Calculations on the (100) surface of magnesium dichloride (MgCl2) (P42/mnm, no. 136) with r2SCAN meta-GGA yield a specific surface energy of 0.24 J/m^2.
Calculations on Ca3Ga3TaSi2O14 (P321) with r²SCANh yield a calculated smallest direct gap of 5.81 eV, a ρ of 4.66 g cm⁻³ and a formation energy with respect to competing phases of 3 meV per atom. When Ca3Ga3TaSi2O14 (P321) is measured, the density is 4.63 g/cm³ (langasite type, single crystal, 298 K).
With HSEsol, we obtain for Cu2Al2Si3P4Se4 (P-4, no. 81) a calculated VBM–CBM gap of 1.84 eV.
Calculations on the (100) LiMgAlNb6O11 surface (P21/m, no. 11) with r2SCAN meta-GGA yield a VBM depth below vacuum of 4.27 eV.
With r²SCAN+U+rVV10, we obtain for Li2Ni5O6 (R-3m, no. 166) a cell volume per atom of 8.8 Å3/atom.
With r²SCAN+U, we obtain for RbBaBiF6 (P-6, no. 174) a magnetic moment per atom of 0.00 μB per atom.
Calculations on Ge2MoO6 (C2/m, no. 12) with r²SCAN+rVV10 yield a B_0 of 255 GPa.
Calculations on K6YZr4Se10 (R3m, no. 160) with r²SCAN+rVV10 (remark: the magnetic order is undecided) yield a magnetic moment per atom of 0.04 μB per atom.
Calculations on Ag2ZnSiO4 (Pc) with HSE06 hybrid DFT yield a calculated smallest direct gap of 2.35 eV and a calculated E_g^SOC of 2.19 eV.
With r²SCAN+rVV10, we obtain for Mg3ZnO4 (Pm-3m, no. 221) a cell volume per atom of 9.3 Å3/atom.
Calculations on the point defect Li_Zn in zinc orthostannate (Zn2SnO4) (P4122, no. 91) with r²SCAN+rVV10, against HSE06's band edges yield an acceptor CTL w.r.t. VBM of 0.88 eV and a depth of the deepest CTL from the closest band edge of 0.88 eV.
Calculations on Y19Hf2N23 (P4/mmm, no. 123) with r2SCAN meta-GGA yield an average surface energy of the equilibrium crystal shape of 0.71 J/m^2, a Wulff area ratio A_{hkl}/A_total for the dominant form of 55 %, an equilibrium crystal shape (ECS) flatness of 2.53, an elongation of the equilibrium morphology of 1, an equilibrium morphology sphericity of 0.74 and an E_f of a 5 nm nanoparticle of -1.734 eV/atom.
With r2SCAN meta-GGA, we obtain for Ge2MoN4 (R3m) a formation energy of -0.34 eV/atom.
With r2SCAN meta-GGA, we obtain for the point defect He_i in Rh4GeAs3 (Pm, no. 6) a net cell magnetic moment change ΔM for one added He atom of 0.00 μ_B.
With r²SCAN+rVV10, we obtain for the (0001) surface of PrSiC6 (P6/mmm) a specific surface energy of 0.25 J/m^2.
Calculations on the point defect V_O× in Tl2Ni2O7 (Fd-3m, no. 227) (O-rich chemical potentials) with r2SCAN meta-GGA yield a formation enthalpy of 1.23 eV.